First-principles data

[r²SCAN+rVV10] mono-H-terminated Si(100)-(2×1) (one H bonded to each dimer atom), etch step (*Si)2(*SiH)SiH + H(g) → (*Si)2SiH2 + *SiH (H• breaking the Si-Si dimer bond; doped with As; As in place of a subsurface Si, two bonds from the site), 1.18 nm² cell: difference in zero-point vibrational energy between the product and the separated reactants = 0.17 eV
[r²SCAN+rVV10] amorphous HfSiO4, reaction Si-O + H2 → Si-H + H-O of one molecule with one Si-O bond, at one 1.59 Å bond picked for a low transition state, with the attacked Si bonded to 4 O, and the leaving O to 1 Si and 1 Hf at an angle of 103° to the bond (remark: a learned potential made the glass; other bonds change too; the attacked bond doesn't fully break): ZPE correction to the reaction energy (from the gas-phase molecule and pristine glass) = 0.27 eV